According to optB86b-vdW, NiRu3 (11-20) (P-6m2) (5.3 Å thick film) has a density of states within about 0.2 eV of the Fermi energy of 1.627 states/eV per atom, a spin polarisation of the electronic states near the Fermi level of -3.59 % and a highest spin moment of any atom of 0.413 μB.